Calculated properties

When Rh(CH2CHCH2)(CO)2 on the (211) surface of rhodium precovered with 7.5 CO species per nm² (1.07 nm² cell) is calculated with rev-vdW-DF2 (remark: the layer rearranges into a higher form than its reference, and a lower one may exist), the net Bader charge on the adsorbate is 0.07 e, the work function change on adsorption is -0.32 eV and the highest harmonic wavenumber of the adsorbate is 3125 cm-1.